{"compound": "orthorhombic ordered Ta0.5Nb0.5B2", "space_group": "Cmcm", "method": "r2SCAN", "root-mean-square Fermi velocity [10⁵ m/s]": 8.67}
{"compound": "tetragonal TaVAl6", "space_group": "P4/mmm", "method": "r2SCAN", "root-mean-square Fermi velocity [10⁵ m/s]": 2.67}